cyclo[CH(SiCl₂)CHCHCHCH]* + * → cyclo[CH(SiCl)CHCHCHCH]* + Cl* on CoSi₂(110) (Co/Si-terminated) by harmonic transition-state theory on RPBE//rev-vdW-DF2 => log10 of the forward rate constant in s⁻¹ (200 °C) 10.4, log10 of the forward rate constant in s⁻¹ (300 °C) 11.0, log10 of the forward rate constant in s⁻¹ (400 °C) 11.3, log10 of the backward rate constant in s⁻¹ (300 °C, per site at unit coverages) 13.1
dissociation of adsorbed CH₃C(O)CH₂O into adsorbed CH₃C(CH₂)O and O on Cu(111) by harmonic transition-state theory on rev-vdW-DF2 (remark: this method missed its lab check on barriers) => log10 of the forward rate constant in s⁻¹ (200 °C) 2.4, log10 of the forward rate constant in s⁻¹ (300 °C) 4.2, log10 of the forward rate constant in s⁻¹ (400 °C) 5.4, log10 of the backward rate constant in s⁻¹ (300 °C, per site at unit coverages) 6.4
the reaction SiH3OH* → SiH3* + OH* on Mo(111) by harmonic transition-state theory on optB88-vdW//rev-vdW-DF2 (remark: the same calculation in rev-vdW-DF2 missed its lab check on barriers; it probably has a faster way to split; only an estimate, as no saddle converged) => log10 of the forward rate constant in s⁻¹ (200 °C) 11.9, log10 of the forward rate constant in s⁻¹ (300 °C) 12.2, log10 of the forward rate constant in s⁻¹ (400 °C) 12.3, log10 of the backward rate constant in s⁻¹ (300 °C, per site at unit coverages) 1.9, log10 of the reaction probability per collision from the gas (300 °C) 0.0
the reaction HF* → F* + H* on Si-terminated tetragonal MoSi2(112) precovered with 14.5 F per nm², 1.24 nm² cell by harmonic transition-state theory on optB88-vdW//rev-vdW-DF2 (remark: the same calculation in rev-vdW-DF2 missed its lab check on clean surfaces' barriers; the surface itself rearranges; an adsorbed state may be short-lived; the layer has a lower arrangement that the search missed; the layer rearranges into a higher form than its reference, and a lower one may exist; may include a further rebuilding of the surface) => log10 of the forward rate constant in s⁻¹ (200 °C) 2.7, log10 of the forward rate constant in s⁻¹ (300 °C) 4.2, log10 of the forward rate constant in s⁻¹ (400 °C) 5.4
Ta(NH₂)F₅* → TaF₅* + NH₂* on the N-terminated ε-TaN(101̄1) surface by harmonic transition-state theory on r2SCAN+rVV10//rev-vdW-DF2 (remark: the same calculation in rev-vdW-DF2 missed its lab check on barriers; a bond is so stretched that an adsorbate may be little more than its pieces; the barrier may be far too high, as the path may not begin at the reactant's lowest pose) => log10 of the forward rate constant in s⁻¹ (200 °C) 1.5, log10 of the forward rate constant in s⁻¹ (300 °C) 3.8, log10 of the forward rate constant in s⁻¹ (400 °C) 5.4
reaction Ti(N(CH3)2)2(Cp)* → Ti(N(CH3)2)(Cp)* + N(CH3)2* on Al-terminated Al3Ti(110) by harmonic transition-state theory on rev-vdW-DF2 (remark: this method missed its lab check on barriers) => log10 of the forward rate constant in s⁻¹ (200 °C) 7.8, log10 of the forward rate constant in s⁻¹ (300 °C) 8.8, log10 of the forward rate constant in s⁻¹ (400 °C) 9.5, log10 of the backward rate constant in s⁻¹ (300 °C, per site at unit coverages) 3.6
SiF₂N(CH₃)₂* → N(CH₃)₂* + SiF₂* on Ru/Si-terminated RuSi(110) with the CsCl structure by harmonic transition-state theory on r2SCAN+rVV10//rev-vdW-DF2 (remark: the same calculation in rev-vdW-DF2 missed its lab check on barriers) => log10 of the forward rate constant in s⁻¹ (200 °C) 0.7, log10 of the forward rate constant in s⁻¹ (300 °C) 3.0, log10 of the forward rate constant in s⁻¹ (400 °C) 4.7, log10 of the backward rate constant in s⁻¹ (300 °C, per site at unit coverages) 10.6
transfer of one hydrogen atom from adsorbed MoO(NH₂)Cl₂ to the Mo/N-terminated β-Mo₂N(001) surface to leave adsorbed MoO(NH)Cl₂ by harmonic transition-state theory on RPBE//rev-vdW-DF2 => log10 of the forward rate constant in s⁻¹ (200 °C) -0.1, log10 of the forward rate constant in s⁻¹ (300 °C) 2.3, log10 of the forward rate constant in s⁻¹ (400 °C) 3.9, log10 of the backward rate constant in s⁻¹ (300 °C, per site at unit coverages) 2.1
the reaction cyclo[CH(CH2CH3)CH2CH2CH2CH2]* → cyclo[C(CH2CH3)CH2CH2CH2CH2]* + H* on Al-terminated RuAl(100) by harmonic transition-state theory on RPBE//rev-vdW-DF2 (remark: the reactant is unbound in this method, so this means little) => log10 of the forward rate constant in s⁻¹ (200 °C) -7.2, log10 of the forward rate constant in s⁻¹ (300 °C) -3.8, log10 of the forward rate constant in s⁻¹ (400 °C) -1.5
the reaction cyclo[CH2CH2CH2CHCH2CH2CHCH]* → cod* + H* on Rh(211), cod: 1,5-cyclooctadiene by harmonic transition-state theory on optB88-vdW//rev-vdW-DF2 (remark: the same calculation in rev-vdW-DF2 missed its lab check on barriers) => log10 of the forward rate constant in s⁻¹ (200 °C) 11.3, log10 of the forward rate constant in s⁻¹ (300 °C) 11.7, log10 of the forward rate constant in s⁻¹ (400 °C) 12.0, log10 of the backward rate constant in s⁻¹ (300 °C, per site at unit coverages) 6.0
the reaction C2H4* → CH2CH* + H* on Co/Si-terminated CoSi(100) by harmonic transition-state theory on optB88-vdW//rev-vdW-DF2 (remark: the same calculation in rev-vdW-DF2 missed its lab check on barriers) => log10 of the forward rate constant in s⁻¹ (200 °C) 1.0, log10 of the forward rate constant in s⁻¹ (300 °C) 2.9, log10 of the forward rate constant in s⁻¹ (400 °C) 4.3, log10 of the backward rate constant in s⁻¹ (300 °C, per site at unit coverages) 4.3, log10 of the reaction probability per collision from the gas (300 °C) -2.7
the reaction SiClF* → SiCl* + F* on Si-terminated PtSi(011) (axes b < a < c) by harmonic transition-state theory on optB88-vdW//rev-vdW-DF2 (remark: the same calculation in rev-vdW-DF2 missed its lab check on barriers) => log10 of the forward rate constant in s⁻¹ (200 °C) 5.4, log10 of the forward rate constant in s⁻¹ (300 °C) 6.7, log10 of the forward rate constant in s⁻¹ (400 °C) 7.5, log10 of the backward rate constant in s⁻¹ (300 °C, per site at unit coverages) 3.5
dissociation of adsorbed CH₃NC into adsorbed CH₂NC and H on Co(0001) by harmonic transition-state theory on r2SCAN+rVV10//rev-vdW-DF2 (remark: the same calculation in rev-vdW-DF2 missed its lab check on barriers) => log10 of the forward rate constant in s⁻¹ (200 °C) 1.1, log10 of the forward rate constant in s⁻¹ (300 °C) 2.9, log10 of the forward rate constant in s⁻¹ (400 °C) 4.1, log10 of the backward rate constant in s⁻¹ (300 °C, per site at unit coverages) 6.9
dissociation of adsorbed CHCHO into adsorbed C₂H₂ and O on Ir(211) by harmonic transition-state theory on r2SCAN+rVV10//rev-vdW-DF2 (remark: the same calculation in rev-vdW-DF2 missed its lab check on barriers) => log10 of the forward rate constant in s⁻¹ (200 °C) 3.4, log10 of the forward rate constant in s⁻¹ (300 °C) 5.0, log10 of the forward rate constant in s⁻¹ (400 °C) 6.1, log10 of the backward rate constant in s⁻¹ (300 °C, per site at unit coverages) -2.4
the reaction ScCl* → Sc* + Cl* on Sc/Si-terminated ScSi(010) (axes c < a < b) by harmonic transition-state theory on r2SCAN+rVV10//rev-vdW-DF2 (remark: the same calculation in rev-vdW-DF2 missed its lab check on barriers; the program warned about an electronic state) => log10 of the forward rate constant in s⁻¹ (200 °C) 3.7, log10 of the forward rate constant in s⁻¹ (300 °C) 5.3, log10 of the forward rate constant in s⁻¹ (400 °C) 6.4, log10 of the backward rate constant in s⁻¹ (300 °C, per site at unit coverages) 11.6
reaction Al(C2H5)(Cp)* → Al(C2H5)* + (Cp)* on Al/Ir-terminated IrAl(110) by harmonic transition-state theory on RPBE//rev-vdW-DF2 (remark: the barrier may be too low, as DFT didn't follow the whole path) => log10 of the forward rate constant in s⁻¹ (200 °C) 1.5, log10 of the forward rate constant in s⁻¹ (300 °C) 3.6, log10 of the forward rate constant in s⁻¹ (400 °C) 5.1, log10 of the backward rate constant in s⁻¹ (300 °C, per site at unit coverages) 1.8
Ti(NH)I₂* → Ti(HI)NI* on N/Ti-terminated TiN(100) by harmonic transition-state theory on r2SCAN+rVV10//rev-vdW-DF2 (remark: the same calculation in rev-vdW-DF2 missed its lab check on barriers) => log10 of the forward rate constant in s⁻¹ (200 °C) -17.9, log10 of the forward rate constant in s⁻¹ (300 °C) -12.4, log10 of the forward rate constant in s⁻¹ (400 °C) -8.6, log10 of the backward rate constant in s⁻¹ (300 °C) 10.4
Langmuir–Hinshelwood step MoF* + H* → Mo* + HF* on Si-terminated Mo₃Si(110) by harmonic transition-state theory on rev-vdW-DF2 (remark: this method missed its lab check on barriers; the saddle is only one stage's, and another may be higher; DFT didn't follow the whole path) => log10 of the forward rate constant in s⁻¹ (200 °C, per site at unit coverages) -2.5, log10 of the forward rate constant in s⁻¹ (300 °C, per site at unit coverages) 0.3, log10 of the forward rate constant in s⁻¹ (400 °C, per site at unit coverages) 2.3, log10 of the backward rate constant in s⁻¹ (300 °C, per site at unit coverages) 12.9
reaction SiH2I* → SiHI* + H* on Si-terminated ZrSi2(021) (axes c < a < b) by harmonic transition-state theory on RPBE//rev-vdW-DF2 => log10 of the forward rate constant in s⁻¹ (200 °C) 8.0, log10 of the forward rate constant in s⁻¹ (300 °C) 8.8, log10 of the forward rate constant in s⁻¹ (400 °C) 9.4, log10 of the backward rate constant in s⁻¹ (300 °C, per site at unit coverages) 5.4
decomposition of adsorbed RuO(Me-amd) to adsorbed Ru(Me-amd) and adsorbed O on ruthenium (101̄5), Me-amd: N,N'-dimethylacetamidinate by harmonic transition-state theory on rev-vdW-DF2 (remark: this method missed its lab check on barriers) => log10 of the forward rate constant in s⁻¹ (200 °C) 6.7, log10 of the forward rate constant in s⁻¹ (300 °C) 7.8, log10 of the forward rate constant in s⁻¹ (400 °C) 8.6, log10 of the backward rate constant in s⁻¹ (300 °C, per site at unit coverages) 4.9
splitting of chemisorbed C₂H₂ into adsorbed CHC and a hydrogen adatom on Si-terminated C54-type TiSi₂(111) by harmonic transition-state theory on rev-vdW-DF2 (remark: this method missed its lab check on barriers) => log10 of the forward rate constant in s⁻¹ (200 °C) -3.7, log10 of the forward rate constant in s⁻¹ (300 °C) -0.7, log10 of the forward rate constant in s⁻¹ (400 °C) 1.4, log10 of the backward rate constant in s⁻¹ (300 °C, per site at unit coverages) 3.2, log10 of the reaction probability per collision from the gas (300 °C) 0.0
reaction Ni(Cp)* → Ni* + (Cp)* on Al/Ni-terminated NiAl(110) precovered with 2.4 Ni(Cp) per nm², simulation cell of 1.64 nm² in the surface plane by harmonic transition-state theory on rev-vdW-DF2 (remark: this method missed its lab check on clean surfaces' barriers; the barrier may be too high, as the path starts above the reactants' lowest state; the saddle has no imaginary mode on a rigid slab; a lower path may have been missed; DFT didn't follow the whole path) => log10 of the forward rate constant in s⁻¹ (200 °C) -1.8, log10 of the forward rate constant in s⁻¹ (300 °C) 0.9, log10 of the forward rate constant in s⁻¹ (400 °C) 2.7, log10 of the backward rate constant in s⁻¹ (300 °C, per site at unit coverages) 7.0
dissociation of adsorbed CH₃NHC into adsorbed CH₃NC and H on Ni(111) by harmonic transition-state theory on optB88-vdW//rev-vdW-DF2 (remark: the same calculation in rev-vdW-DF2 missed its lab check on barriers) => log10 of the forward rate constant in s⁻¹ (200 °C) 0.1, log10 of the forward rate constant in s⁻¹ (300 °C) 2.3, log10 of the forward rate constant in s⁻¹ (400 °C) 3.8, log10 of the backward rate constant in s⁻¹ (300 °C, per site at unit coverages) 1.0
SiH₃N(CH₃)₂* → SiH₂N(CH₃)₂* + H* on Si-precovered Ni/Si-terminated NiSi(111) (2.6 Si/nm²), simulation cell of 1.16 nm² in the surface plane by harmonic transition-state theory on rev-vdW-DF2 (remark: this method missed its lab check on clean surfaces' barriers; the saddle is mainly another motion than the bond's breaking; may be too fast, as any rise to the separated fragments isn't counted) => log10 of the forward rate constant in s⁻¹ (200 °C) 8.4, log10 of the forward rate constant in s⁻¹ (300 °C) 9.1, log10 of the forward rate constant in s⁻¹ (400 °C) 9.6, log10 of the reaction probability per collision from the gas (300 °C) -1.6
reaction C2* → 2 C* on Si-terminated IrSi(011) (axes b < a < c) by harmonic transition-state theory on RPBE//rev-vdW-DF2 (remark: a lower path, on which other bonds change too, may exist) => log10 of the forward rate constant in s⁻¹ (200 °C) -11.8, log10 of the forward rate constant in s⁻¹ (300 °C) -7.5, log10 of the forward rate constant in s⁻¹ (400 °C) -4.4, log10 of the backward rate constant in s⁻¹ (300 °C, per site at unit coverages) 4.4
CHOH(ads) → CH(ads) + OH(ads) on TaSi₂(101̄2) with Si termination by harmonic transition-state theory on r2SCAN+rVV10//rev-vdW-DF2 (remark: the same calculation in rev-vdW-DF2 missed its lab check on barriers; the surface itself rearranges) => log10 of the forward rate constant in s⁻¹ (200 °C) 8.2, log10 of the forward rate constant in s⁻¹ (300 °C) 9.1, log10 of the forward rate constant in s⁻¹ (400 °C) 9.7
the reaction Al(CH3)ClF* → Al(CH3)F* + Cl* on Al-terminated γ-TiAl(110) by harmonic transition-state theory on rev-vdW-DF2 (remark: this method missed its lab check on barriers) => log10 of the forward rate constant in s⁻¹ (200 °C) 10.2, log10 of the forward rate constant in s⁻¹ (300 °C) 10.6, log10 of the forward rate constant in s⁻¹ (400 °C) 11.0, log10 of the backward rate constant in s⁻¹ (300 °C, per site at unit coverages) 12.0, log10 of the reaction probability per collision from the gas (300 °C) 0.0
reaction Ni(tmeda)* → Ni(CH3N(CH3)CH2CHN(CH3)CH3)* + H* on Ni-terminated δ-Ni2Si(100) (axes b < a < c), tmeda: tetramethylethylenediamine by harmonic transition-state theory on rev-vdW-DF2 (remark: this method missed its lab check on barriers; the barrier may be too low, as DFT didn't follow the whole path) => log10 of the forward rate constant in s⁻¹ (200 °C) 3.1, log10 of the forward rate constant in s⁻¹ (300 °C) 4.8, log10 of the forward rate constant in s⁻¹ (400 °C) 6.1, log10 of the backward rate constant in s⁻¹ (300 °C, per site at unit coverages) 6.1
reaction Hf(N(CH3)2)2(NH)* → Hf(N(CH3)2)(NH)* + N(CH3)2* on Hf/N-terminated HfN(100) by harmonic transition-state theory on RPBE//rev-vdW-DF2 (remark: the program warned about an electronic state) => log10 of the forward rate constant in s⁻¹ (200 °C) -1.7, log10 of the forward rate constant in s⁻¹ (300 °C) 0.9, log10 of the forward rate constant in s⁻¹ (400 °C) 2.7, log10 of the backward rate constant in s⁻¹ (300 °C, per site at unit coverages) -0.3
the reaction Al(N(CH3)2)3* → Al(N(CH3)2)2* + N(CH3)2* on Al/Sc-terminated Al3Sc(111) by harmonic transition-state theory on r2SCAN+rVV10//rev-vdW-DF2 (remark: the same calculation in rev-vdW-DF2 missed its lab check on barriers) => log10 of the forward rate constant in s⁻¹ (200 °C) 7.6, log10 of the forward rate constant in s⁻¹ (300 °C) 8.5, log10 of the forward rate constant in s⁻¹ (400 °C) 9.1, log10 of the backward rate constant in s⁻¹ (300 °C, per site at unit coverages) 7.8, log10 of the reaction probability per collision from the gas (300 °C) 0.0
CH₂NH₂(a) → CHNH₂(a) + H(a) on the Al-terminated (110) face of Al₃Ta by harmonic transition-state theory on optB88-vdW//rev-vdW-DF2 (remark: the same calculation in rev-vdW-DF2 missed its lab check on barriers) => log10 of the forward rate constant in s⁻¹ (200 °C) -2.6, log10 of the forward rate constant in s⁻¹ (300 °C) 0.1, log10 of the forward rate constant in s⁻¹ (400 °C) 2.0, log10 of the backward rate constant in s⁻¹ (300 °C, per site at unit coverages) 8.5
CH₂C(CH)CH₂(ads) → CH₂CCH₂(ads) + CH(ads) on mixed-terminated (Al/Rh) RhAl(110) by harmonic transition-state theory on RPBE//rev-vdW-DF2 (remark: the saddle has no imaginary mode on a rigid slab) => log10 of the forward rate constant in s⁻¹ (200 °C) 5.5, log10 of the forward rate constant in s⁻¹ (300 °C) 6.9, log10 of the forward rate constant in s⁻¹ (400 °C) 7.9, log10 of the backward rate constant in s⁻¹ (300 °C, per site at unit coverages) 9.9